Simulation summary

At the r²SCAN + Landauer transport level, CsCl-type RhAl(110) on both sides of 7 atomic planes of N-terminated rock-salt TaN(111) (listed from the bottom up, matched at 8:12:8 surface cells, strained by up to 2.9%, each crystal's close-packed rows turned from the last one's by 7° then 7°) (remark: this method missed its lab check on sharp joins of pure metals; an idealized interface; a layer is distorted or partly rebuilt) shows a specific resistance of 15.4 fΩ m², a mean electron reflection probability of 86.0 % and a Landauer conductance per area of 0.05598 ×10¹⁵ S/m².
According to LAK + Landauer transport, the fcc Cu(111) / fcc Ir(111) junction (the lowest in energy of 3 small samples, listed from the bottom up, matched at 13:12 surface cells, strained by up to 1.7%, each crystal's close-packed rows turned from the last one's by 16°, with about 50% of the atoms exchanged at random between the two interfacial planes) (remark: the same calculation in r2SCAN missed its lab check on sharp joins of pure metals; the mixing is imposed, and needn't be stable) has a specific resistance of 0.812 fΩ m², a mean electron reflection probability (incident from the lower Cu) of 40.9 %, a mean electron reflection probability (incident from the upper Ir) of 65.8 % and a Landauer conductance per area of 0.6570 ×10¹⁵ S/m².
At the PBEsol + Landauer transport level, the Σ27 (115)[1-10] symmetric tilt grain boundary in fcc Al (remark: the same calculation in r2SCAN missed its lab check) shows a specific resistance of 0.252 fΩ m², a mean electron reflection probability of 27.9 % and a Landauer conductance per area of 1.105 ×10¹⁵ S/m².
At the LAK + Landauer transport level, the C54 TiSi2(001) / 4 atomic planes of W2N (fcc metal with ordered N in half of its octahedral holes)(001) / C54 TiSi2(001) junction (listed from the bottom up, matched at 7:8:7 surface cells, strained by up to 2.5%, each crystal's close-packed rows turned from the last one's by 14° then 14°, with a the shortest axis and c the longest) (remark: the same calculation in r2SCAN missed its lab check on sharp joins of pure metals; an idealized interface; a layer is distorted or partly rebuilt) shows a specific resistance of 4.78 fΩ m², a mean electron reflection probability of 71.8 % and a Landauer conductance per area of 0.1500 ×10¹⁵ S/m².
According to PBEsol + Landauer transport, the Si-terminated fluorite CoSi2(111) / 7 atomic planes of Ta-terminated rock-salt TaN(111) / Si-terminated fluorite CoSi2(111) junction (listed from the bottom up, matched at 9:13:9 surface cells, strained by up to 0.4%, each crystal's close-packed rows turned from the last one's by 14° then 14°, the two leads aligned) (remark: the same calculation in r2SCAN missed its lab check on sharp joins of pure metals; an idealized interface; a lower structure may exist) has a specific resistance of 5.43 fΩ m², a mean electron reflection probability of 82.0 % and a Landauer conductance per area of 0.1510 ×10¹⁵ S/m².
At the PBEsol + Landauer transport level, the hcp Ti (21-34) twin boundary (remark: the same calculation in r2SCAN missed its lab check; its magnetic state is unsure) shows a specific resistance of 1.97 fΩ m², a mean electron reflection probability of 56.4 % and a Landauer conductance per area of 0.2868 ×10¹⁵ S/m².
According to LAK + Landauer transport, the asymmetric 43.1° grain boundary (3 -15 5)/(13 -9 3) (Σ37) in fcc Rh (remark: the same calculation in r2SCAN missed its lab check) has a specific resistance of 0.401 fΩ m², a mean electron reflection probability (incident from the (3 -15 5) grain) of 49.2 %, a mean electron reflection probability (incident from the (13 -9 3) grain) of 48.1 % and a Landauer conductance per area of 1.212 ×10¹⁵ S/m².
At the LAK + Landauer transport level, the interface of fcc Rh(111) with overlying Os2Al3-type Ru2Al3(110) (listed from the bottom up, matched at 15:3 surface cells, strained by up to 1.5%, each crystal's close-packed rows turned from the last one's by 25°) (remark: the same calculation in r2SCAN missed its lab check on sharp joins of pure metals; an idealized interface) shows a specific resistance of 2.03 fΩ m², a mean electron reflection probability (incident from the lower Rh) of 86.1 %, a mean electron reflection probability (incident from the upper Ru2Al3) of 39.8 % and a Landauer conductance per area of 0.3098 ×10¹⁵ S/m².
At the PBEsol + Landauer transport level, the bcc W(110) / Si-terminated fluorite NiSi2(111) junction (listed from the bottom up, matched at 15:8 surface cells, strained by up to 2%, each crystal's close-packed rows turned from the last one's by 5°) (remark: the same calculation in r2SCAN missed its lab check on sharp joins of pure metals; an idealized interface) shows a specific resistance of 2.48 fΩ m², a mean electron reflection probability (incident from the lower W) of 72.0 %, a mean electron reflection probability (incident from the upper NiSi2) of 55.7 % and a Landauer conductance per area of 0.2577 ×10¹⁵ S/m².
At the r²SCAN + Landauer transport level, the Σ17 (334)[1-10] symmetric tilt grain boundary in fcc Cu (remark: this method missed its lab check; a lower structure may exist; may depend on the cell's size) shows a specific resistance of 0.111 fΩ m², a mean electron reflection probability of 11.0 % and a Landauer conductance per area of 0.9920 ×10¹⁵ S/m².
At the r²SCAN + Landauer transport level, the (10-12)[1-210] symmetric tilt grain boundary of hcp Os (remark: this method missed its lab check; may not be converged) shows a specific resistance of 0.785 fΩ m², a mean electron reflection probability of 53.3 % and a Landauer conductance per area of 0.6796 ×10¹⁵ S/m².
According to r²SCAN + Landauer transport, the CoSi2/O/CoSi2 stack (fluorite (111) leads, both Si-terminated, 14.7 O atoms/nm²) (listed from the bottom up, close-packed rows parallel, the two leads twinned) (remark: this method missed its lab check on sharp joins of pure metals; an idealized interface) has a specific resistance of 52.8 fΩ m², a mean electron reflection probability of 97.8 % and a Landauer conductance per area of 0.01851 ×10¹⁵ S/m².
At the PBEsol+SOC + Landauer transport level, the Σ5 (210)[001] symmetric tilt grain boundary in CsCl-type IrAl (remark: the same calculation in r2SCAN missed its lab check on pure metals' clean boundaries) shows a specific resistance of 9.19 fΩ m², a mean electron reflection probability of 74.1 % and a Landauer conductance per area of 0.08059 ×10¹⁵ S/m².
According to r²SCAN + Landauer transport, the Σ19 (532)[-111] symmetric tilt grain boundary in bcc W (remark: this method missed its lab check) has a specific resistance of 1.18 fΩ m², a mean electron reflection probability of 49.5 % and a Landauer conductance per area of 0.4213 ×10¹⁵ S/m².
At the r²SCAN + Landauer transport level, the 33° (-7 7 -2)/(-5 5 -6) asymmetric grain boundary in θ-CuAl2 (remark: this method missed its lab check on pure metals' clean boundaries; may depend on the cell's size) shows a specific resistance of 1.41 fΩ m², a mean electron reflection probability (incident from the (-7 7 -2) grain) of 56.5 %, a mean electron reflection probability (incident from the (-5 5 -6) grain) of 58.3 % and a Landauer conductance per area of 0.4067 ×10¹⁵ S/m².
At the PBEsol+SOC + Landauer transport level, the hcp Ru(0001) / W-terminated W5Si3-type W5Si3(110) junction (listed from the bottom up, matched at 16:3 surface cells, strained by up to 0.9%, each crystal's close-packed rows turned from the last one's by 9°) (remark: the same calculation in r2SCAN missed its lab check on sharp joins of pure metals; an idealized interface; a lower structure may exist) shows a specific resistance of 2.30 fΩ m², a mean electron reflection probability (incident from the lower Ru) of 83.8 %, a mean electron reflection probability (incident from the upper W5Si3) of 39.8 % and a Landauer conductance per area of 0.2681 ×10¹⁵ S/m².
At the PBEsol + Landauer transport level, the C54 TiSi2(001) / Si-terminated fluorite NiSi2(111) junction (listed from the bottom up, matched at 7:12 surface cells, strained by up to 2.5%, each crystal's close-packed rows turned from the last one's by 18°, with a the shortest axis and c the longest) (remark: the same calculation in r2SCAN missed its lab check on sharp joins of pure metals; an idealized interface) shows a specific resistance of 2.69 fΩ m², a mean electron reflection probability (incident from the lower TiSi2) of 55.7 %, a mean electron reflection probability (incident from the upper NiSi2) of 66.1 % and a Landauer conductance per area of 0.2262 ×10¹⁵ S/m².
At the PBEsol + Landauer transport level, the interface of fcc Al(111) with overlying CsCl-type RuAl(110) (listed from the bottom up, matched at 13:7 surface cells, strained by up to 1.2%, close-packed rows parallel) (remark: the same calculation in r2SCAN missed its lab check on sharp joins of pure metals; an idealized interface) shows a specific resistance of 1.28 fΩ m², a mean electron reflection probability (incident from the lower Al) of 66.1 %, a mean electron reflection probability (incident from the upper RuAl) of 63.0 % and a Landauer conductance per area of 0.5048 ×10¹⁵ S/m².
At the r²SCAN + Landauer transport level, the fcc Ir(111)/N-terminated rocksalt TiN(111)/fcc Ir(111) heterostructure with a TiN thickness of 7 atomic planes (listed from the bottom up, matched at 16:13:16 surface cells, strained by up to 0.5%, each crystal's close-packed rows turned from the last one's by 14° then 14°, the two leads twinned) (remark: this method missed its lab check on sharp joins of pure metals; an idealized interface; a lower structure may exist) shows a specific resistance of 2.21 fΩ m², a mean electron reflection probability of 80.6 % and a Landauer conductance per area of 0.3651 ×10¹⁵ S/m².
According to LDA + Landauer transport, the Σ7 (312) twin boundary in B20 CoSi (remark: the same calculation in r2SCAN missed its lab check on pure metals' clean boundaries; sensitive to the cell, as the crystal has few channels; its magnetic state is unsure) has a specific resistance of 31.1 fΩ m², a mean electron reflection probability of 71.1 % and a Landauer conductance per area of 0.02284 ×10¹⁵ S/m².
According to r²SCAN + Landauer transport, the fcc Cu(111) / Si-terminated fluorite CoSi2(111) junction (listed from the bottom up, matched at 7:3 surface cells, strained by up to 1.4%, each crystal's close-packed rows turned from the last one's by 11°) (remark: this method missed its lab check on sharp joins of pure metals; an idealized interface) has a specific resistance of 1.77 fΩ m², a mean electron reflection probability (incident from the lower Cu) of 68.5 %, a mean electron reflection probability (incident from the upper CoSi2) of 56.8 % and a Landauer conductance per area of 0.3531 ×10¹⁵ S/m².
According to LAK + Landauer transport, the Σ39 (752)[-111] symmetric tilt grain boundary in fcc Ir (remark: the same calculation in r2SCAN missed its lab check) has a specific resistance of 0.671 fΩ m², a mean electron reflection probability of 57.0 % and a Landauer conductance per area of 0.8503 ×10¹⁵ S/m².
According to r²SCAN + Landauer transport, the CsCl-type RuAl(110) / 4 atomic planes of bcc Mo(110) / CsCl-type RuAl(110) junction (listed from the bottom up, matched at 2:4:2 surface cells, strained by up to 3.5%, close-packed rows parallel) (remark: this method missed its lab check on sharp joins of pure metals; an idealized interface; it has moments that may be an artifact) has a specific resistance of 5.30 fΩ m², a mean electron reflection probability of 87.6 % and a Landauer conductance per area of 0.1652 ×10¹⁵ S/m².
At the r²SCAN + Landauer transport level, the Σ33 (441)[1-10] symmetric tilt grain boundary in bcc Mo (remark: this method missed its lab check; may not be converged) shows a specific resistance of 0.827 fΩ m², a mean electron reflection probability of 49.3 % and a Landauer conductance per area of 0.5964 ×10¹⁵ S/m².